DFT results

[RPBE on r²SCAN geometries] B at an Ti site in a-TiSi, averaged over the different sites (remark: not checked against measurements; a learned potential made the glass): substitutional formation energy referenced to bulk B and bulk Ti = 2.38 eV
[RPBE on r²SCAN geometries] Sn on Zr's site in amorphous ZrB2, mean over sites (remark: not checked against measurements; a learned potential made the glass): substitutional formation energy referenced to bulk Sn and bulk Zr = 3.45 eV
[RPBE on rescaled rev-vdW-DF2 geometries] Ni_Mo in the outermost atomic layer of Mo(111) (remark: the same calculation in rev-vdW-DF2 missed its lab check on pure metals): substitution energy relative to bulk Mo and ferromagnetic bulk Ni = -0.39 eV, segregation energy relative to the equivalent site 5.2 Å below the surface (negative if this site is favored) = -1.38 eV
[r²SCAN+rVV10 on rescaled rev-vdW-DF2 geometries] one palladium atom incorporated on the cobalt sublattice of CoAl at 4.1 Å below the Al/Co-terminated (110) face (remark: the same calculation in rev-vdW-DF2 missed its lab check on pure metals; the slab may have a lower magnetic state): substitution energy ΔE_sub (Pd source: solid Pd, Co sink: bulk ferromagnetic Co) = -0.20 eV
[rev-vdW-DF2] Ag in place of one Ti atom 4.2 Å below the TiN(100) surface (remark: this method missed its lab check on pure metals): formation energy of substitutional Ag on the Ti site (referenced to the elemental solids) = 6.91 eV
[BEEF-vdW on rescaled rev-vdW-DF2 geometries] single hydrogen atom substituted into the iridium lattice 3.8 Å beneath the (100) face, side-of-vacancy site for H, vacancy formation energy included (remark: the same calculation in rev-vdW-DF2 missed its lab check on pure metals; the real surface reconstructs, unlike this one): energy to substitute H for Ir, with H from ½ H₂(g) and Ir returned to Ir(s) = 2.19 eV
[BEEF-vdW on rescaled rev-vdW-DF2 geometries] Zr in place of one Al atom in the top plane of the Al/Ru-terminated RuAl(110) surface (remark: the same calculation in rev-vdW-DF2 missed its lab check on pure metals): formation energy of substitutional Zr on the Al site (referenced to the elemental solids) = -0.42 eV, segregation energy relative to the equivalent site 4.2 Å below the surface (negative if this site is favored) = -0.40 eV
[DFT (r2SCAN)] Zn at an Ti site in a-Ti₃₅Al₁₅N₅₀, averaged over the different sites (remark: not checked against measurements; a learned potential made the glass): substitutional formation energy referenced to bulk Zn and bulk Ti = 2.63 eV
[RPBE on r²SCAN geometries] V on Zr's site in amorphous ZrB2, mean over sites (remark: not checked against measurements; a learned potential made the glass): substitutional formation energy referenced to bulk V and bulk Zr = 0.79 eV
[BEEF-vdW on rescaled rev-vdW-DF2 geometries] Ir filling a single Rh vacancy 3.3 Å beneath the MnP-type RhSi(011) surface with Si termination, unit cell with b < a < c (remark: the same calculation in rev-vdW-DF2 missed its lab check on pure metals): formation energy of substitutional Ir on the Rh site (referenced to the elemental solids) = 0.22 eV
[DFT (r2SCAN)] Be at an Ta site in a-TaC, averaged over the different sites (remark: not checked against measurements; a learned potential made the glass): substitutional formation energy referenced to bulk Be and bulk Ta = 2.23 eV
[RPBE on rescaled rev-vdW-DF2 geometries] Ni in place of one Si atom 5.1 Å below the Si/Ti-terminated Ti5Si3(0001) surface (remark: the same calculation in rev-vdW-DF2 missed its lab check on pure metals): substitution energy relative to bulk Si and ferromagnetic bulk Ni = 1.55 eV
[rev-vdW-DF2] single S-for-Ti substitution 2.8 Å deep in the Si/Ti-terminated C54-TiSi₂(131) slab, axis convention a < b < c, S relaxes away from the substitutional site (remark: this method missed its lab check on pure metals; metastable, as a structure with a displaced host atom lies lower): substitutional formation energy E_f (μ_S from gaseous H₂S minus H₂, μ_Ti from bulk solid Ti) = 3.37 eV, segregation energy relative to the equivalent site 4.6 Å below the surface (negative if this site is favored) = 0.05 eV
[r²SCAN+rVV10 on rescaled rev-vdW-DF2 geometries] Ge substituting for one Si atom at a depth of 2.1 Å in Sc-terminated ScSi(010), axes c < a < b (remark: the same calculation in rev-vdW-DF2 missed its lab check on pure metals; run without spin, though it may be magnetic): formation energy of substitutional Ge on the Si site (referenced to the elemental solids) = -0.03 eV
[PBEsol on r²SCAN geometries] Ga on Ti's site in amorphous Ti47N33O20, mean over sites (remark: not checked against measurements; a learned potential made the glass): substitutional formation energy referenced to bulk Ga and bulk Ti = 3.91 eV
[RPBE on r²SCAN geometries] Si at an Cu site in a-Cu₅₀Zr₅₀, averaged over the different sites (remark: not checked against measurements; a learned potential made the glass): substitutional formation energy referenced to bulk Si and bulk Cu = -1.32 eV
[BEEF-vdW on rescaled rev-vdW-DF2 geometries] single niobium atom substituted into the copper lattice 1.2 Å beneath the (110) face (remark: the same calculation in rev-vdW-DF2 missed its lab check on pure metals): formation energy of substitutional Nb on the Cu site (referenced to the elemental solids) = 1.21 eV, segregation energy relative to the equivalent site 3.7 Å below the surface (negative if this site is favored) = 0.00 eV
[BEEF-vdW on rescaled rev-vdW-DF2 geometries] Sc substituting for one Co atom 1.9 Å beneath the (0001) surface of ferromagnetic Co (remark: the same calculation in rev-vdW-DF2 missed its lab check on pure metals): substitution energy ΔE_sub (Sc source: solid Sc, Co sink: bulk ferromagnetic Co) = 0.06 eV, segregation energy relative to the equivalent site 4.0 Å below the surface (negative if this site is favored) = -0.06 eV
[RPBE on r²SCAN geometries] Hf at an Ta site in a-Ta₄N, averaged over the different sites (remark: not checked against measurements; a learned potential made the glass): substitutional formation energy referenced to bulk Hf and bulk Ta = -0.01 eV
[RPBE on rescaled rev-vdW-DF2 geometries] Zr in place of one Pd atom in the top plane of the Pd(100) surface (remark: the same calculation in rev-vdW-DF2 missed its lab check on pure metals): formation energy of substitutional Zr on the Pd site (referenced to the elemental solids) = -3.05 eV, segregation energy relative to the equivalent site 3.9 Å below the surface (negative if this site is favored) = 0.79 eV
[RPBE on rescaled rev-vdW-DF2 geometries] single phosphorus atom substituted into the ruthenium lattice 2.3 Å beneath the (101̄1) face (remark: the same calculation in rev-vdW-DF2 missed its lab check on pure metals): substitution energy of P for Ru (P referenced to gas-phase PH₃ minus 3/2 H₂, Ru to solid Ru) = 0.66 eV, segregation energy relative to the equivalent site 4.4 Å below the surface (negative if this site is favored) = 0.01 eV
[DFT (r2SCAN)] Pd at an Ta site in a-Ta₄N, averaged over the different sites (remark: not checked against measurements; a learned potential made the glass): substitutional formation energy referenced to bulk Pd and bulk Ta = 0.42 eV
[r²SCAN+rVV10 on rescaled rev-vdW-DF2 geometries] Sn in place of one Ni atom in the top plane of the ferromagnetic Ni(100) surface (remark: the same calculation in rev-vdW-DF2 missed its lab check on pure metals): E_subst(Sn_Ni) relative to α-Sn(s) and ferromagnetic Ni(s) = -1.82 eV, segregation energy relative to the equivalent site 5.2 Å below the surface (negative if this site is favored) = -1.91 eV
[PBEsol on r²SCAN geometries] Zn at an Ti site in a-Ti₄₂Si₈N₅₀, averaged over the different sites (remark: not checked against measurements; a learned potential made the glass): substitutional formation energy referenced to bulk Zn and bulk Ti = 2.86 eV